Ni$_{16}$Ge$_{15}$Te (space group Pm, no. 6) by r2SCAN meta-GGA → total magnetic moment per atom 0.00 μ_B/atom
Th$_3$Co$_3$Sb$_4$ (space group I$\bar{4}$3d, no. 220) by r2SCAN+rVV10 → total magnetic moment per atom 0.30 μ_B/atom
Ge3SiO8 (space group C2/m) by r2SCAN meta-GGA → total magnetic moment per atom 0.00 μ_B/atom
AuIn$_{17}$Sb$_6$S$_{36}$ (space group Pm, no. 6) by HSEsol → total magnetic moment per atom 0.00 μ_B/atom
Cs19InAs4S16F8 (space group Amm2) by r2SCAN meta-GGA → total magnetic moment per atom 0.00 μ_B/atom
Ba$_4$Sr$_3$O$_2$(O$_2$)$_5$ (space group C2/m, no. 12) by HSE06 hybrid DFT → total magnetic moment per atom 0.00 μ_B/atom
beta-CsBiS2 (space group P21/c) by r2SCAN meta-GGA → total magnetic moment per atom 0.00 μ_B/atom
Y$_4$Pt$_7$Ga$_6$ (space group Im$\bar{3}$m, no. 229) by r2SCAN meta-GGA → total magnetic moment per atom 0.00 μ_B/atom
Pb$_7$PtTi$_{16}$O$_{40}$ (space group Amm2, no. 38) by r2SCANh → total magnetic moment per atom 0.00 μ_B/atom
V4WC4 (space group P21/c) by r2SCAN meta-GGA → total magnetic moment per atom 0.00 μ_B/atom
Ba$_2$InSbTe$_2$ (space group Pnma, no. 62) by HSE06 hybrid DFT → total magnetic moment per atom 0.00 μ_B/atom
Li2AgAlAs2 (space group I-42d) by r2SCAN+rVV10 → total magnetic moment per atom 0.00 μ_B/atom